Computed values

Calculations on tetragonal NiFr2I5 (I4mm) with r2SCAN+U+rVV10 shifted to the HSE06 gap yield a long-wavelength refractive index of 3.11, an ε_inf of 9.65, a refractive index n (λ = 589 nm) of 2.21, a long-wavelength refractive-index anisotropy of 0.976, a refractive-index anisotropy at 589 nm of 0.479 and a direct absorption onset at α = 1 μm⁻¹ of 0.55 eV.
Calculations on tetragonal SnAlPd14 (P4/mmm) with r²SCAN yield a number of 5p electrons per tin atom in filled states of 2.4 and a centre of gravity of the occupied Sn 5p states with respect to the Fermi energy of -4.39 eV.
Calculations on rhombohedral KTl3C4O12 (R32) with r²SCAN yield a CIELAB lightness L* of 43, a CIE a* of -7, a yellowness (b*) of 7 and a chroma C* of 10.
With r²SCAN, we obtain for orthorhombic Ni5Co2Mn (Fmm2) a magnetization of 1.47 T and a spin polarization P at the Fermi energy of -62 %.